Compound, Space group, System, Theory, Remark, Result
Mo5Ag, C2/m, "(110) surface, 7.7 Å film", DFT-LDA, -, N(E) within ~0.2 eV of EF 0.877 states/eV per atom
tetragonal ordered Mg₂.₅Zn₀.₅Cu₂, "P4/mmm, tetragonal", -, GGA-PBEsol, -, N(E) within ~0.2 eV of EF 0.311 states/eV per atom
full-Heusler PbPd₂Sc, -, "(110) surface plane, t_film = 9.3 Å", GGA-PBEsol, -, N(E) within ~0.2 eV of EF 0.613 states/eV per atom
Fe2Co3, R-3m, "(10-11) surface, 8.5 Å film", GGA-PBEsol, not the ground state, N(E) within ~0.2 eV of EF 1.097 states/eV per atom; spin polarization around the Fermi energy -55.07 %; maximum local spin moment 2.741 Bohr magnetons
hexagonal ordered Hf₀.₅Zr₀.₅N, "P6₃/mmc, hexagonal", "(11-20) surface plane, t_film = 6.3 Å", GGA-PBEsol, -, N(E) within ~0.2 eV of EF 0.362 states/eV per atom
AgCuLa₂, -, "film with its surfaces parallel to the (110) planes, roughly 8 Å in thickness, outermost Ag sites occupied by Au", v2-sregTM, doubtful, N(E) within ~0.2 eV of EF 1.134 states/eV per atom
tetragonal Al₂Co₂Cu, "I4/mmm, tetragonal", "(110) surface plane, t_film = 8.0 Å", vdW-DF2, -, N(E) within ~0.2 eV of EF 0.661 states/eV per atom; spin polarization around the Fermi energy -37.81 %; maximum local spin moment 1.262 Bohr magnetons
CoNi2Sn4, C2/m, -, mBEEF, -, N(E) within ~0.2 eV of EF 0.509 states/eV per atom
monoclinic NbPtS₂Se₂, "Pm, monoclinic", "two-dimensional (2D) nanosheet, number of layers: 2", r2SCAN+D3(BJ)+SOC, -, N(E) within ~0.2 eV of EF 0.527 states/eV per atom
monoclinic RhV₄, "C2/m, monoclinic", "(001) surface plane, t_film = 7.9 Å", HSE, -, N(E) within ~0.2 eV of EF 0.709 states/eV per atom
tetragonal CuGeHfSi, "P4/nmm, tetragonal", -, DFT-LDA, -, N(E) within ~0.2 eV of EF 0.379 states/eV per atom
Ni₄Pd, -, "film with its surfaces parallel to the (110) planes, slab thickness ca. 9 Å, Miller indices {100} in the underlying cubic lattice, Fe substitution at the outermost Pd positions", HISS, "doubtful: the run may have ended in a false, metastable or unconverged electronic or spin state", N(E) within ~0.2 eV of EF 0.211 states/eV per atom; spin polarization around the Fermi energy -0.63 %; maximum local spin moment 3.572 Bohr magnetons